Simulation summary

Compound; System; Theory; Shortest C-Al distance from the solute [Å]; Bader charge of the C solute [e]; Voronoi volume of the C solute [Å³]
θ-CuAl2 (112)[1-10] symmetric tilt grain boundary containing interstitial C; most energetically favourable site, 1 impurity atom per 0.83 nm²; DFT (r2SCAN); 1.95; -3.18; 10.3